CO adsorbed on Al/Co-terminated CoAl(110) precovered with 11.0 O per nm², 0.91 nm² cell by r2SCAN+rVV10//rev-vdW-DF2 (remark: the same calculation in rev-vdW-DF2 missed its lab check on clean surfaces; the surface itself rearranges; the energy of spin polarization is rev-vdW-DF2's; the layer rearranges into a higher form than its reference, and a lower one may exist; the slab's lower magnetic state isn't used) -> adsorption energy (negative if bound) -2.01 eV
a single Pt adatom on Rh(110) by transition-state theory on PBEsol (remark: the same calculation in r2SCAN+rVV10 missed its lab check on barriers; the prefactor is assumed, and may be tenfold off) -> rate per path of exchange with a surface atom (25 °C) 6.5e-05 s⁻¹, rate per path of exchange with a surface atom (100 °C) 0.13 s⁻¹, rate per path of exchange with a surface atom (250 °C) 710 s⁻¹, rate per path of exchange with a surface atom (400 °C) 85000 s⁻¹
HfO2 (hafnium oxide) (space group Pca21), Si at the Hf position paired with Ti at the Hf position (SiHf–TiHf), charge -3, spin 3/2, about C1 symmetry, nucleus: Ti with 7 O at 2.19 to 2.40 Å, part of the defect and with the most spin by HSE06 (remark: a state with opposed spins is lower; the ground state is unsure; the electron may be partly the host's own) -> net spin on the atom (in its Voronoi cell) 1.675 electrons, net s spin on the atom (in its PAW sphere) 0.008 electrons, net p spin on the atom (in its PAW sphere) 0.011 electrons, net d spin on the atom (in its PAW sphere) 1.573 electrons
dried amorphous SiO2, with strained, exposed Si and 1.4 free OH per nm², reaction O-H* + WF6 → O-WF5* + HF (first ligand exchange), 1.45 nm² cell by HSE06-D3(BJ)//r2SCAN+rVV10 (remark: r2SCAN+rVV10 missed its lab check on barriers; may bind too strongly, as part of the slab is held; one patch of a glass that a learned potential made) -> activation barrier (from the adsorbed state) 0.90 eV, overall barrier (largest rise from any state to a later one, desorption included) 0.90 eV
a 6-atom Mg cluster on bare InP(110), lowest form found, unreacted with the surface by PBEsol (remark: the same calculation in r2SCAN+rVV10 missed its lab check; a larger cell may hold a lower, longer shape; the flat form isn't level) -> energy per atom relative to the bulk metal 0.04 eV, binding energy per atom against free atoms (positive if bound) 1.68 eV, energy to split into adsorbed clusters of 3 and 3 atoms -0.06 eV
CH3O adsorbed on Ir(111) precovered with 9.7 O per nm², 1.03 nm² cell by r2SCAN+rVV10//rev-vdW-DF2 (remark: the same calculation in rev-vdW-DF2 missed its lab check on clean surfaces; the layer rearranges into a higher form than its reference, and a lower one may exist; the search may have missed a lower arrangement of the layer) -> formation energy (against CH4(g), H2O(g) and H2(g)) 1.62 eV, change in adsorption energy from the clean surface (positive if weaker) 0.53 eV
monoclinic zirconia, Nb at the Zr position paired with Sr at the Zr position (NbZr–SrZr), charge -2, spin 1/2, about C1 symmetry, nucleus: O with 1 Zr at 1.99 Å, 1 Nb at 2.01 Å and 1 Sr at 2.44 Å, 2.01 Å from the atom with the most spin by DD-PBE0 on HSE06 geometries -> isotropic ¹⁷O hyperfine coupling a 4.33 MHz, axial ¹⁷O hyperfine coupling b (A∥ = a + 2b) -4.12 MHz, net spin on the atom (in its Voronoi cell) 0.038 electrons
α-alumina (space group R-3c), Zn at the Al position paired with a missing O atom (ZnAl–VO), charge 0, spin 1/2, about C1 symmetry by PBEsol on HSE06 geometries -> net spin on all the Al atoms 0.38 electrons, net spin on all the O atoms 0.36 electrons, net spin on all the Zn atoms 0.26 electrons
CuAu-I ordered InGaAs2 (space group P-4m2), Ru on Ga's site, In and Ga in alternate (001) planes (the real alloy is mostly random), charge +1, atom: As with 1 Ru at 2.37 Å, 1 Ga at 2.53 Å and 2 In at 2.67 Å, 2.4 Å from the defect by r2SCAN -> Bader charge of As (ground state) -0.49 e, change in the Bader charge of As (from the perfect crystal) 0.20 e
diamond-cubic germanium, Re on a lattice site (ReGe), in its lowest form at each charge by HSE06 -> relaxation volume (charge 0) 0.1 Å³, slope of the formation energy with tensile biaxial strain in the (001) plane (charge 0, minimum over orientations) -6 meV/%, slope of the formation energy with tensile biaxial strain in the (001) plane (charge 0, maximum over orientations) 10 meV/%, slope of the formation energy with tensile strain under uniaxial stress along [110] (charge 0, minimum over orientations) -3 meV/%, slope of the formation energy with tensile strain under uniaxial stress along [110] (charge 0, maximum over orientations) 5 meV/%
InAs (indium arsenide) (space group F-43m), under a constant hydrostatic pressure of 8 GPa, in tension along [100], other stresses relaxed, stress and strain counted from the hydrostatic state by r2SCAN (remark: past the first instability in r2SCAN) -> volume change (at 32.5% tensile strain) 4.5 %
bare Co(0001), ordered monolayer of the carboxylic acid C12H24O3 (R-COOH → RCOO* + ½ H2, R = 11-hydroxyundecyl), 3.81 molecules per nm², 1 per cell by BEEF-vdW on rev-vdW-DF2 geometries (remark: not checked against measurements; uncertain by about 0.2 μB) -> change in the ferromagnetic slab's spin moment on coating 0.0 μB per molecule